Relaxed structures from a DFT study of the etch step *Al + *OH + HCl(g) + H2O(g) → *Al-Cl + H2O(g) + H2O(g) (HCl turning OH into H2O, with H2O as the proton's relay) on hydroxylated α-Al2O3(1-102), with 4.1 terminal OH and 4.1 bridging OH per nm²

They can include metastable forms, forms that only their symmetry keeps from distorting, and reference structures, such as a clean host or a free molecule. Many lattices were held, and may come from another functional. Learned potentials proposed many of the starting structures, and made any amorphous part.

A slab (60 Al, 1 Cl, 19 H and 99 O atoms), relaxed in r2SCAN+rVV10 with the first 65 atoms held:
179
Lattice="10.7983 0 0 0.6738 11.2722 0 0 0 30" pbc="T T F"
H 9.309 0.597 6
H 5.128 2.852 6.002
H 0.938 5.106 6
H 7.551 7.364 6.001
H 3.372 9.616 6.002
O 9.184 0.006 6.743
O 5 2.26 6.744
O 0.815 4.515 6.743
O 7.428 6.771 6.744
O 3.245 9.024 6.744
H 6.199 1.309 7.363
H 2.016 3.564 7.362
H 8.631 5.818 7.363
H 4.444 8.073 7.362
H 11.059 10.328 7.363
O 6.59 0.655 8.027
O 2.406 2.909 8.026
O 9.019 5.164 8.027
O 4.834 7.418 8.027
O 0.65 9.673 8.026
O 1.939 0.255 8.116
O 8.552 2.51 8.116
O 4.368 4.764 8.116
O 10.981 7.018 8.116
O 6.796 9.273 8.116
Al 8.48 0.653 8.254
Al 4.296 2.907 8.255
Al 10.91 5.162 8.255
Al 6.725 7.416 8.255
Al 2.541 9.671 8.255
Al 1.013 1.689 8.575
Al 7.627 3.944 8.575
Al 3.443 6.198 8.575
Al 10.056 8.452 8.575
Al 5.872 10.707 8.576
O 10.252 0.896 9.113
O 4.387 1.123 9.067
O 6.068 3.15 9.114
O 0.202 3.378 9.067
O 1.883 5.405 9.114
O 6.816 5.633 9.067
O 8.497 7.659 9.114
O 2.631 7.887 9.067
O 4.312 9.914 9.114
O 9.245 10.141 9.067
Al 2.867 0.288 9.807
Al 9.481 2.543 9.807
Al 5.297 4.797 9.807
Al 1.112 7.052 9.807
Al 7.726 9.306 9.807
Al 6.195 1.466 9.877
Al 2.01 3.721 9.877
Al 8.624 5.976 9.878
Al 4.439 8.23 9.877
Al 11.053 10.484 9.877
O 7.992 1.322 10.22
O 1.82 1.793 10.235
O 3.807 3.576 10.22
O 8.433 4.047 10.235
O 10.421 5.831 10.22
O 4.249 6.301 10.235
O 6.236 8.085 10.22
O 10.862 8.556 10.235
O 2.051 10.34 10.22
O 6.678 10.811 10.236
O 10.095 2.154 11.536
O 5.909 4.406 11.539
O 1.727 6.663 11.536
O 8.34 8.917 11.536
O 4.156 11.173 11.538
O 5.491 1.721 11.56
O 1.308 3.976 11.557
O 7.92 6.229 11.558
O 3.737 8.485 11.558
O 10.351 10.739 11.557
Al 8.588 0.925 11.901
Al 1.107 2.06 11.93
Al 4.402 3.18 11.901
Al 7.719 4.314 11.93
Al 11.017 5.435 11.901
Al 3.536 6.569 11.93
Al 6.831 7.688 11.901
Al 10.15 8.823 11.929
Al 2.649 9.944 11.902
Al 5.965 11.078 11.93
O 7.095 0.095 12.631
O 1.234 0.348 12.611
O 2.912 2.348 12.628
O 7.845 2.601 12.608
O 9.524 4.603 12.628
O 3.662 4.855 12.61
O 5.341 6.856 12.628
O 10.274 7.11 12.607
O 1.157 9.113 12.627
O 6.09 9.365 12.607
Al 3.039 0.635 13.31
Al 6.354 1.771 13.339
Al 9.653 2.89 13.305
Al 2.168 4.026 13.335
Al 5.467 5.143 13.309
Al 8.783 6.279 13.335
Al 1.284 7.399 13.305
Al 4.598 8.534 13.336
Al 7.898 9.65 13.304
Al 11.214 10.787 13.337
O 4.848 0.546 13.709
O 9.45 0.974 13.677
O 0.664 2.796 13.699
O 5.264 3.227 13.688
O 7.275 5.047 13.703
O 1.079 5.484 13.677
O 3.093 7.305 13.7
O 7.694 7.736 13.677
O 9.708 9.559 13.698
O 3.512 9.994 13.681
O 2.335 0.906 15.006
O 6.951 1.384 15.024
O 8.937 3.157 14.996
O 2.765 3.631 15.016
O 4.754 5.41 15.003
O 9.377 5.886 15.017
O 0.567 7.669 14.995
O 5.195 8.137 15.016
O 7.183 9.914 14.993
O 1.015 10.396 15.019
Al 5.459 0.137 15.433
Al 8.756 1.227 15.359
Al 1.281 2.403 15.428
Al 4.559 3.485 15.369
Al 7.892 4.66 15.434
Al 0.373 5.747 15.356
Al 3.706 6.919 15.432
Al 6.991 7.992 15.358
Al 10.322 9.17 15.43
Al 2.812 10.251 15.365
O 0.503 4.058 16.115
O 7.121 6.305 16.12
O 2.936 8.563 16.122
O 9.553 10.813 16.117
O 10.56 1.572 16.161
O 4.702 1.81 16.167
O 6.364 3.824 16.194
O 2.179 6.087 16.161
O 8.801 8.333 16.166
O 4.614 10.591 16.171
Al 3.13 1.007 16.68
Al 9.746 3.258 16.654
Al 5.564 5.523 16.658
Al 1.375 7.771 16.657
Al 7.995 10.012 16.653
Al 6.488 2.013 16.95
Al 2.246 4.307 16.965
Al 8.891 6.549 16.98
Al 4.707 8.806 16.986
Al 11.323 11.058 16.98
O 6.395 0.171 17.097
O 2.201 2.449 17.115
O 8.82 4.691 17.115
O 4.635 6.952 17.12
O 11.249 9.204 17.117
O 8.362 2.031 17.192
O 4.133 4.326 17.189
O 10.778 6.551 17.202
O 6.598 8.799 17.201
O 2.413 11.06 17.213
H 8.76 1.38 17.871
H 4.432 3.724 17.917
H 0.376 5.897 17.873
H 6.993 8.144 17.871
H 2.81 10.403 17.881
O 9.93 0.454 18.475
O 1.558 4.959 18.48
O 8.178 7.203 18.483
O 3.989 9.462 18.482
Cl 5.807 2.615 18.994
H 1.452 4.389 19.243
H 8.064 6.631 19.244
H 10.465 11.169 19.242
H 3.907 8.919 19.267

A slab (60 Al, 1 Cl, 19 H and 99 O atoms), relaxed in r2SCAN+rVV10 with the first 65 atoms held:
179
Lattice="10.7983 0 0 0.6738 11.2722 0 0 0 30" pbc="T T F"
H 9.309 0.597 6
H 5.128 2.852 6.002
H 0.938 5.106 6
H 7.551 7.364 6.001
H 3.372 9.616 6.002
O 9.184 0.006 6.743
O 5 2.26 6.744
O 0.815 4.515 6.743
O 7.428 6.771 6.744
O 3.245 9.024 6.744
H 6.199 1.309 7.363
H 2.016 3.564 7.362
H 8.631 5.818 7.363
H 4.444 8.073 7.362
H 11.059 10.328 7.363
O 6.59 0.655 8.027
O 2.406 2.909 8.026
O 9.019 5.164 8.027
O 4.834 7.418 8.027
O 0.65 9.673 8.026
O 1.939 0.255 8.116
O 8.552 2.51 8.116
O 4.368 4.764 8.116
O 10.981 7.018 8.116
O 6.796 9.273 8.116
Al 8.48 0.653 8.254
Al 4.296 2.907 8.255
Al 10.91 5.162 8.255
Al 6.725 7.416 8.255
Al 2.541 9.671 8.255
Al 1.013 1.689 8.575
Al 7.627 3.944 8.575
Al 3.443 6.198 8.575
Al 10.056 8.452 8.575
Al 5.872 10.707 8.576
O 10.252 0.896 9.113
O 4.387 1.123 9.067
O 6.068 3.15 9.114
O 0.202 3.378 9.067
O 1.883 5.405 9.114
O 6.816 5.633 9.067
O 8.497 7.659 9.114
O 2.631 7.887 9.067
O 4.312 9.914 9.114
O 9.245 10.141 9.067
Al 2.867 0.288 9.807
Al 9.481 2.543 9.807
Al 5.297 4.797 9.807
Al 1.112 7.052 9.807
Al 7.726 9.306 9.807
Al 6.195 1.466 9.877
Al 2.01 3.721 9.877
Al 8.624 5.976 9.878
Al 4.439 8.23 9.877
Al 11.053 10.484 9.877
O 7.992 1.322 10.22
O 1.82 1.793 10.235
O 3.807 3.576 10.22
O 8.433 4.047 10.235
O 10.421 5.831 10.22
O 4.249 6.301 10.235
O 6.236 8.085 10.22
O 10.862 8.556 10.235
O 2.051 10.34 10.22
O 6.678 10.811 10.236
O 10.093 2.153 11.537
O 5.914 4.409 11.538
O 1.726 6.666 11.532
O 8.334 8.914 11.543
O 4.159 11.173 11.537
O 5.495 1.72 11.559
O 1.308 3.974 11.553
O 7.917 6.231 11.562
O 3.738 8.487 11.557
O 10.346 10.739 11.558
Al 8.582 0.923 11.904
Al 1.105 2.056 11.928
Al 4.409 3.177 11.899
Al 7.72 4.308 11.926
Al 11.018 5.432 11.896
Al 3.535 6.572 11.928
Al 6.832 7.701 11.908
Al 10.14 8.828 11.93
Al 2.648 9.947 11.902
Al 5.971 11.076 11.935
O 7.097 0.09 12.636
O 1.231 0.348 12.604
O 2.916 2.348 12.626
O 7.841 2.602 12.611
O 9.522 4.603 12.626
O 3.665 4.857 12.604
O 5.34 6.86 12.627
O 10.274 7.111 12.604
O 1.152 9.116 12.622
O 6.093 9.365 12.622
Al 3.049 0.634 13.308
Al 6.35 1.763 13.348
Al 9.65 2.883 13.305
Al 2.178 4.016 13.323
Al 5.463 5.147 13.303
Al 8.775 6.286 13.315
Al 1.279 7.411 13.296
Al 4.597 8.538 13.338
Al 11.209 10.791 13.334
Al 7.893 9.657 13.351
O 4.857 0.535 13.71
O 9.445 0.975 13.682
O 0.663 2.8 13.694
O 5.267 3.232 13.681
O 7.274 5.058 13.715
O 1.094 5.48 13.656
O 3.087 7.304 13.694
O 7.692 7.733 13.704
O 9.704 9.558 13.709
O 3.504 9.995 13.676
O 2.32 0.912 14.988
O 6.955 1.381 15.023
O 8.934 3.162 14.994
O 2.763 3.64 15.013
O 4.761 5.417 14.999
O 9.415 5.873 14.984
O 0.56 7.661 14.995
O 5.187 8.139 15.017
O 1.001 10.402 15.007
O 7.218 9.908 15.06
Al 0.448 5.724 15.326
Al 8.741 1.211 15.374
Al 1.276 2.406 15.424
Al 4.557 3.48 15.361
Al 7.85 4.601 15.416
Al 3.703 6.913 15.417
Al 6.991 8.054 15.402
Al 10.304 9.196 15.449
Al 2.788 10.268 15.352
Al 5.5 0.125 15.461
O 4.688 1.809 16.121
O 0.505 4.059 16.115
O 2.921 8.566 16.097
O 10.554 1.583 16.154
O 6.359 3.835 16.172
O 2.175 6.082 16.159
O 7.144 6.335 16.206
O 8.803 8.276 16.198
O 4.598 10.597 16.157
O 9.546 10.812 16.154
Al 3.136 1.009 16.647
Al 9.745 3.257 16.653
Al 5.544 5.521 16.666
Al 8.996 6.501 16.671
Al 1.367 7.782 16.651
Al 4.633 8.82 16.944
Al 6.457 2.042 17.002
Al 2.277 4.286 16.986
Al 8.045 10.039 16.962
Al 11.314 11.078 17.001
O 6.358 0.22 17.132
O 2.202 2.442 17.11
O 8.824 4.723 17.094
O 4.606 6.95 17.112
O 11.263 9.216 17.106
O 8.361 2.056 17.21
O 4.161 4.299 17.209
O 10.765 6.563 17.222
O 6.496 8.818 17.176
O 2.404 11.071 17.192
H 8.819 1.401 17.875
H 4.571 3.643 17.877
H 0.367 5.886 17.876
H 2.792 10.417 17.868
H 6.717 8.367 18.005
O 9.962 0.525 18.488
O 5.746 2.741 18.487
O 1.54 4.963 18.47
O 3.952 9.455 18.469
Cl 8.596 9.444 19.052
H 10.243 11.162 19.101
H 1.422 4.413 19.247
H 3.816 8.889 19.23
H 5.646 2.189 19.265

A slab (60 Al, 1 Cl, 23 H and 101 O atoms), relaxed in r2SCAN+rVV10 with the first 65 atoms held:
185
Lattice="10.7983 0 0 0.6738 11.2722 0 0 0 27.5" pbc="T T F"
H 9.309 0.597 6
H 5.128 2.852 6.002
H 0.938 5.106 6
H 7.551 7.364 6.001
H 3.372 9.616 6.002
O 9.184 0.006 6.743
O 5 2.26 6.744
O 0.815 4.515 6.743
O 7.428 6.771 6.744
O 3.245 9.024 6.744
H 6.199 1.309 7.363
H 2.016 3.564 7.362
H 8.631 5.818 7.363
H 4.444 8.073 7.362
H 11.059 10.328 7.363
O 6.59 0.655 8.027
O 2.406 2.909 8.026
O 9.019 5.164 8.027
O 4.834 7.418 8.027
O 0.65 9.673 8.026
O 1.939 0.255 8.116
O 8.552 2.51 8.116
O 4.368 4.764 8.116
O 10.981 7.018 8.116
O 6.796 9.273 8.116
Al 8.48 0.653 8.254
Al 4.296 2.907 8.255
Al 10.91 5.162 8.255
Al 6.725 7.416 8.255
Al 2.541 9.671 8.255
Al 1.013 1.689 8.575
Al 7.627 3.944 8.575
Al 3.443 6.198 8.575
Al 10.056 8.452 8.575
Al 5.872 10.707 8.576
O 10.252 0.896 9.113
O 4.387 1.123 9.067
O 6.068 3.15 9.114
O 0.202 3.378 9.067
O 1.883 5.405 9.114
O 6.816 5.633 9.067
O 8.497 7.659 9.114
O 2.631 7.887 9.067
O 4.312 9.914 9.114
O 9.245 10.141 9.067
Al 2.867 0.288 9.807
Al 9.481 2.543 9.807
Al 5.297 4.797 9.807
Al 1.112 7.052 9.807
Al 7.726 9.306 9.807
Al 6.195 1.466 9.877
Al 2.01 3.721 9.877
Al 8.624 5.976 9.878
Al 4.439 8.23 9.877
Al 11.053 10.484 9.877
O 7.992 1.322 10.22
O 1.82 1.793 10.235
O 3.807 3.576 10.22
O 8.433 4.047 10.235
O 10.421 5.831 10.22
O 4.249 6.301 10.235
O 6.236 8.085 10.22
O 10.862 8.556 10.235
O 2.051 10.34 10.22
O 6.678 10.811 10.236
O 10.094 2.157 11.534
O 5.905 4.407 11.542
O 1.731 6.662 11.536
O 8.339 8.917 11.534
O 4.156 11.173 11.536
O 5.49 1.722 11.561
O 1.31 3.977 11.556
O 7.917 6.228 11.557
O 3.738 8.483 11.558
O 10.349 10.74 11.555
Al 8.585 0.926 11.9
Al 1.106 2.065 11.927
Al 4.407 3.188 11.906
Al 7.712 4.317 11.929
Al 11.018 5.435 11.901
Al 3.542 6.566 11.934
Al 6.828 7.685 11.901
Al 10.15 8.82 11.928
Al 2.65 9.942 11.899
Al 5.964 11.076 11.928
O 7.092 0.096 12.631
O 1.232 0.35 12.603
O 2.913 2.352 12.629
O 7.841 2.602 12.606
O 9.522 4.607 12.626
O 3.665 4.857 12.624
O 5.341 6.853 12.636
O 10.276 7.109 12.603
O 1.158 9.111 12.623
O 6.086 9.364 12.606
Al 3.034 0.638 13.301
Al 6.348 1.774 13.335
Al 9.649 2.896 13.299
Al 2.173 4.024 13.342
Al 5.463 5.147 13.347
Al 8.783 6.279 13.333
Al 1.293 7.397 13.302
Al 4.593 8.53 13.34
Al 7.895 9.648 13.299
Al 11.212 10.789 13.325
O 4.842 0.545 13.707
O 9.45 0.974 13.668
O 0.662 2.799 13.694
O 5.266 3.229 13.701
O 7.275 5.051 13.71
O 1.081 5.482 13.673
O 3.101 7.297 13.707
O 7.692 7.736 13.673
O 9.705 9.56 13.693
O 3.507 9.995 13.675
O 2.318 0.907 14.994
O 6.951 1.374 15.02
O 8.929 3.159 14.983
O 2.765 3.633 15.029
O 9.38 5.904 15.014
O 0.571 7.666 14.986
O 5.195 8.147 15.016
O 7.177 9.916 14.987
O 1.006 10.396 15.006
O 4.788 5.397 15.066
Al 8.775 1.232 15.349
Al 0.378 5.747 15.347
Al 2.793 10.247 15.349
Al 5.436 0.12 15.422
Al 1.269 2.408 15.42
Al 4.576 3.525 15.397
Al 7.86 4.66 15.442
Al 6.982 7.98 15.351
Al 10.33 9.169 15.418
Al 3.742 6.888 15.451
O 10.56 1.576 16.149
O 0.496 4.057 16.106
O 7.128 6.325 16.142
O 2.928 8.575 16.115
O 9.558 10.821 16.117
O 4.69 1.808 16.168
O 6.365 3.788 16.216
O 2.179 6.082 16.162
O 8.801 8.347 16.154
O 4.592 10.597 16.164
Al 3.109 1.01 16.65
Al 9.734 3.262 16.646
Al 1.381 7.766 16.645
Al 8.003 10.019 16.632
Al 6.511 2.002 16.845
Al 5.611 5.524 16.917
Al 8.907 6.544 16.92
Al 2.229 4.305 16.96
Al 4.676 8.813 16.972
Al 11.303 11.047 16.992
O 6.379 0.163 17.092
O 2.187 2.443 17.126
O 8.818 4.696 17.081
O 4.602 6.984 17.119
O 11.247 9.195 17.101
O 8.358 2.023 17.164
O 4.111 4.297 17.235
O 10.777 6.557 17.201
O 6.585 8.826 17.196
O 2.391 11.071 17.223
H 8.762 1.381 17.859
H 4.337 3.677 17.948
H 0.383 5.888 17.864
H 6.951 8.215 17.884
H 2.805 10.409 17.877
O 9.796 0.359 18.461
O 1.525 4.962 18.47
O 8.184 7.114 18.496
O 4.004 9.5 18.485
O 5.911 2.317 18.613
O 6.302 5.416 18.645
H 7.028 6.133 18.726
H 5.706 1.438 18.967
H 6.783 4.645 19.055
H 1.342 4.4 19.225
H 3.868 8.92 19.237
H 10.212 0.621 19.282
H 6.689 2.701 19.268
H 8.733 7.213 19.277
Cl 7.961 3.394 20.179

A slab (60 Al, 1 Cl, 23 H and 101 O atoms), relaxed in r2SCAN+rVV10 with the first 65 atoms held:
185
Lattice="10.7983 0 0 0.6738 11.2722 0 0 0 27.5" pbc="T T F"
H 9.309 0.597 6
H 5.128 2.852 6.002
H 0.938 5.106 6
H 7.551 7.364 6.001
H 3.372 9.616 6.002
O 9.184 0.006 6.743
O 5 2.26 6.744
O 0.815 4.515 6.743
O 7.428 6.771 6.744
O 3.245 9.024 6.744
H 6.199 1.309 7.363
H 2.016 3.564 7.362
H 8.631 5.818 7.363
H 4.444 8.073 7.362
H 11.059 10.328 7.363
O 6.59 0.655 8.027
O 2.406 2.909 8.026
O 9.019 5.164 8.027
O 4.834 7.418 8.027
O 0.65 9.673 8.026
O 1.939 0.255 8.116
O 8.552 2.51 8.116
O 4.368 4.764 8.116
O 10.981 7.018 8.116
O 6.796 9.273 8.116
Al 8.48 0.653 8.254
Al 4.296 2.907 8.255
Al 10.91 5.162 8.255
Al 6.725 7.416 8.255
Al 2.541 9.671 8.255
Al 1.013 1.689 8.575
Al 7.627 3.944 8.575
Al 3.443 6.198 8.575
Al 10.056 8.452 8.575
Al 5.872 10.707 8.576
O 10.252 0.896 9.113
O 4.387 1.123 9.067
O 6.068 3.15 9.114
O 0.202 3.378 9.067
O 1.883 5.405 9.114
O 6.816 5.633 9.067
O 8.497 7.659 9.114
O 2.631 7.887 9.067
O 4.312 9.914 9.114
O 9.245 10.141 9.067
Al 2.867 0.288 9.807
Al 9.481 2.543 9.807
Al 5.297 4.797 9.807
Al 1.112 7.052 9.807
Al 7.726 9.306 9.807
Al 6.195 1.466 9.877
Al 2.01 3.721 9.877
Al 8.624 5.976 9.878
Al 4.439 8.23 9.877
Al 11.053 10.484 9.877
O 7.992 1.322 10.22
O 1.82 1.793 10.235
O 3.807 3.576 10.22
O 8.433 4.047 10.235
O 10.421 5.831 10.22
O 4.249 6.301 10.235
O 6.236 8.085 10.22
O 10.862 8.556 10.235
O 2.051 10.34 10.22
O 6.678 10.811 10.236
O 10.097 2.158 11.534
O 5.905 4.406 11.542
O 1.731 6.664 11.534
O 8.337 8.918 11.533
O 4.153 11.175 11.539
O 5.489 1.721 11.561
O 1.311 3.975 11.556
O 7.917 6.227 11.557
O 3.738 8.484 11.559
O 10.35 10.741 11.553
Al 8.583 0.926 11.899
Al 1.112 2.062 11.93
Al 4.406 3.185 11.906
Al 7.711 4.313 11.928
Al 11.02 5.432 11.898
Al 3.543 6.565 11.933
Al 6.826 7.684 11.9
Al 10.147 8.822 11.926
Al 2.654 9.95 11.903
Al 5.958 11.08 11.928
O 7.09 0.097 12.63
O 1.235 0.352 12.616
O 2.915 2.349 12.635
O 7.841 2.6 12.604
O 9.524 4.607 12.626
O 3.664 4.856 12.623
O 5.34 6.853 12.637
O 10.274 7.109 12.601
O 1.157 9.114 12.621
O 6.085 9.365 12.605
Al 3.035 0.643 13.334
Al 6.347 1.772 13.339
Al 9.658 2.893 13.292
Al 2.173 4.02 13.343
Al 5.46 5.143 13.343
Al 8.781 6.276 13.329
Al 1.292 7.4 13.291
Al 4.591 8.536 13.337
Al 7.89 9.653 13.295
Al 11.214 10.789 13.324
O 4.844 0.547 13.714
O 9.448 0.973 13.662
O 0.67 2.792 13.699
O 5.266 3.228 13.7
O 7.274 5.05 13.708
O 1.081 5.482 13.665
O 3.097 7.3 13.705
O 7.693 7.734 13.669
O 9.701 9.559 13.688
O 3.507 9.997 13.68
O 2.358 0.897 15.05
O 6.951 1.379 15.023
O 8.925 3.161 14.972
O 2.771 3.636 15.026
O 9.376 5.9 15.018
O 0.565 7.663 14.975
O 5.195 8.142 15.014
O 7.17 9.917 14.984
O 1.003 10.397 15.006
O 4.786 5.398 15.06
Al 8.764 1.235 15.333
Al 0.38 5.746 15.331
Al 6.989 7.981 15.342
Al 5.412 0.129 15.438
Al 1.309 2.378 15.432
Al 4.574 3.506 15.399
Al 7.853 4.649 15.437
Al 3.726 6.884 15.437
Al 10.324 9.162 15.403
Al 2.811 10.285 15.368
O 10.555 1.575 16.133
O 0.495 4.068 16.088
O 2.17 6.086 16.149
O 7.131 6.322 16.137
O 8.801 8.343 16.148
O 2.92 8.584 16.125
O 9.548 10.822 16.1
O 4.704 1.817 16.197
O 6.365 3.793 16.212
O 4.595 10.559 16.172
Al 9.752 3.259 16.609
Al 1.374 7.769 16.629
Al 7.997 10.022 16.621
Al 3.153 1.012 16.882
Al 6.513 2 16.87
Al 2.222 4.308 16.941
Al 5.594 5.534 16.872
Al 8.913 6.534 16.897
Al 4.691 8.799 16.917
Al 11.271 11.044 16.944
O 6.386 0.164 17.094
O 2.15 2.469 17.122
O 8.82 4.678 17.094
O 4.587 6.983 17.102
O 11.226 9.186 17.092
O 8.371 2.029 17.163
O 4.102 4.311 17.223
O 10.775 6.557 17.198
O 6.596 8.812 17.187
O 2.331 11.045 17.207
H 8.759 1.377 17.847
H 0.377 5.889 17.856
H 6.954 8.183 17.86
H 2.616 10.372 17.862
H 4.325 3.712 17.957
O 9.803 0.336 18.451
O 1.538 4.97 18.468
O 8.198 7.056 18.497
O 4.107 9.398 18.533
O 3.711 0.625 18.635
O 6.264 5.432 18.624
H 7.095 6.016 18.735
H 4.427 10.885 18.767
H 4.555 1.031 18.917
H 6.475 4.524 18.92
Cl 6.026 2.489 19.084
H 1.398 4.371 19.203
H 8.782 7.314 19.213
H 4.061 8.749 19.238
H 10.283 0.524 19.258

A slab (60 Al, 1 Cl, 23 H and 101 O atoms), relaxed in r2SCAN+rVV10 with the first 65 atoms held:
185
Lattice="10.7983 0 0 0.6738 11.2722 0 0 0 27.5" pbc="T T F"
H 9.309 0.597 6
H 5.128 2.852 6.002
H 0.938 5.106 6
H 7.551 7.364 6.001
H 3.372 9.616 6.002
O 9.184 0.006 6.743
O 5 2.26 6.744
O 0.815 4.515 6.743
O 7.428 6.771 6.744
O 3.245 9.024 6.744
H 6.199 1.309 7.363
H 2.016 3.564 7.362
H 8.631 5.818 7.363
H 4.444 8.073 7.362
H 11.059 10.328 7.363
O 6.59 0.655 8.027
O 2.406 2.909 8.026
O 9.019 5.164 8.027
O 4.834 7.418 8.027
O 0.65 9.673 8.026
O 1.939 0.255 8.116
O 8.552 2.51 8.116
O 4.368 4.764 8.116
O 10.981 7.018 8.116
O 6.796 9.273 8.116
Al 8.48 0.653 8.254
Al 4.296 2.907 8.255
Al 10.91 5.162 8.255
Al 6.725 7.416 8.255
Al 2.541 9.671 8.255
Al 1.013 1.689 8.575
Al 7.627 3.944 8.575
Al 3.443 6.198 8.575
Al 10.056 8.452 8.575
Al 5.872 10.707 8.576
O 10.252 0.896 9.113
O 4.387 1.123 9.067
O 6.068 3.15 9.114
O 0.202 3.378 9.067
O 1.883 5.405 9.114
O 6.816 5.633 9.067
O 8.497 7.659 9.114
O 2.631 7.887 9.067
O 4.312 9.914 9.114
O 9.245 10.141 9.067
Al 2.867 0.288 9.807
Al 9.481 2.543 9.807
Al 5.297 4.797 9.807
Al 1.112 7.052 9.807
Al 7.726 9.306 9.807
Al 6.195 1.466 9.877
Al 2.01 3.721 9.877
Al 8.624 5.976 9.878
Al 4.439 8.23 9.877
Al 11.053 10.484 9.877
O 7.992 1.322 10.22
O 1.82 1.793 10.235
O 3.807 3.576 10.22
O 8.433 4.047 10.235
O 10.421 5.831 10.22
O 4.249 6.301 10.235
O 6.236 8.085 10.22
O 10.862 8.556 10.235
O 2.051 10.34 10.22
O 6.678 10.811 10.236
O 10.092 2.155 11.54
O 5.912 4.409 11.536
O 1.724 6.662 11.536
O 8.342 8.918 11.535
O 4.154 11.173 11.535
O 5.492 1.723 11.556
O 1.306 3.975 11.559
O 7.923 6.229 11.557
O 3.735 8.484 11.556
O 10.35 10.739 11.559
Al 8.591 0.931 11.905
Al 1.1 2.062 11.929
Al 4.403 3.18 11.901
Al 7.724 4.314 11.931
Al 11.015 5.432 11.901
Al 3.534 6.567 11.929
Al 6.833 7.688 11.899
Al 10.151 8.824 11.929
Al 2.645 9.943 11.9
Al 5.965 11.079 11.928
O 7.096 0.096 12.625
O 1.228 0.348 12.608
O 2.909 2.351 12.63
O 7.848 2.604 12.618
O 9.527 4.602 12.635
O 3.66 4.855 12.607
O 5.341 6.858 12.627
O 10.274 7.11 12.609
O 1.153 9.112 12.63
O 6.089 9.365 12.604
Al 3.036 0.636 13.3
Al 6.356 1.77 13.336
Al 9.648 2.893 13.335
Al 2.169 4.023 13.339
Al 5.473 5.144 13.302
Al 8.781 6.278 13.338
Al 1.28 7.397 13.304
Al 4.597 8.534 13.329
Al 7.898 9.654 13.299
Al 11.208 10.791 13.338
O 4.846 0.542 13.696
O 9.446 0.975 13.687
O 0.663 2.798 13.706
O 5.263 3.228 13.674
O 7.281 5.046 13.701
O 1.082 5.483 13.681
O 3.089 7.305 13.698
O 7.693 7.738 13.673
O 9.704 9.564 13.705
O 3.507 9.99 13.671
O 2.32 0.898 14.989
O 6.948 1.375 15.016
O 8.962 3.152 15.047
O 2.768 3.639 15.026
O 4.745 5.415 14.99
O 9.38 5.892 15.018
O 0.564 7.665 14.999
O 5.189 8.141 15.014
O 7.184 9.916 14.988
O 1.008 10.389 15.022
Al 6.985 7.996 15.348
Al 5.465 0.142 15.418
Al 8.755 1.258 15.379
Al 1.248 2.388 15.434
Al 4.571 3.49 15.351
Al 7.91 4.641 15.439
Al 0.371 5.731 15.357
Al 3.705 6.917 15.425
Al 10.313 9.169 15.432
Al 2.815 10.247 15.351
O 4.688 1.803 16.121
O 0.516 4.066 16.137
O 7.11 6.318 16.103
O 2.937 8.563 16.114
O 10.541 1.545 16.167
O 6.361 3.833 16.151
O 2.185 6.089 16.181
O 8.797 8.34 16.164
O 4.617 10.586 16.15
O 9.549 10.825 16.159
Al 3.135 0.996 16.648
Al 5.562 5.517 16.639
Al 1.379 7.776 16.642
Al 7.98 10.018 16.652
Al 9.777 3.266 16.83
Al 2.292 4.27 16.92
Al 11.339 11.054 16.945
Al 6.413 2.025 16.969
Al 8.861 6.561 16.963
Al 4.711 8.803 16.968
O 6.373 0.171 17.101
O 2.196 2.417 17.097
O 8.784 4.723 17.113
O 4.631 6.946 17.117
O 11.25 9.202 17.122
O 8.286 2.035 17.222
O 4.164 4.301 17.214
O 10.769 6.565 17.209
O 6.595 8.797 17.197
O 2.426 11.044 17.188
H 8.6 1.373 17.88
H 4.588 3.624 17.865
H 11.116 5.921 17.875
H 6.995 8.137 17.863
H 2.813 10.393 17.862
O 10.107 0.45 18.539
O 5.629 2.613 18.47
O 1.53 4.732 18.517
O 8.166 7.208 18.481
O 3.994 9.454 18.471
O 10.406 3.022 18.603
H 0.464 3.553 18.738
H 10.519 2.032 18.765
H 6.163 2.932 19.203
H 8.019 6.589 19.202
H 2.101 4.945 19.259
H 3.979 8.935 19.275
H 10.736 11.119 19.283
H 8.935 3.837 19.53
Cl 8.034 4.238 20.386
